Calculated properties

According to LDA, a Ga_In center (8-fold site) in Ca3Zn8In3 in C2/m, #12 (site fraction 1/6) (remark: doubtful: it includes the strain energy of another functional's geometry) has a substitution energy of -0.1 eV. According to SG4, N substituting for C (site 2 of 2) in W4C3 in I4/mmm (1 in 15) (remark: doubtful: it includes the strain energy of another functional's geometry) has a substitution energy of -0.2 eV. According to PBEsol, a Ge_Sn center (12-fold site) in Y2Sn3Sb in I41/amd, #141 (site fraction 1/12) has a substitution energy of 0.1 eV. According to vdW-DF2, Zr substituting for Hf (site 3 of 3) in Hf5TiC6 in P4/mmm (1 in 20) has a substitution energy of 0.2 eV. According to PET-OMat-S (machine-learned potential), a W_V center in NbVP in P31m, #157 (site fraction 1/9) has a substitution energy of 1.0 eV. At the r2SCAN level, a Cr_Al center in 211 MAX phase Ta2AlC (site fraction 1/8) (remark: doubtful) shows a substitution energy of 1.5 eV. At the BEEF-vdW level, a Rh_V center in D022 VAl3 (site fraction 1/9) (remark: doubtful: it includes the strain energy of another functional's geometry) shows a substitution energy of -0.5 eV. According to HSE06, a C_N center in Ba3CrN3 in P63/m, #176 (site fraction 1/12) has a substitution energy of 2.3 eV.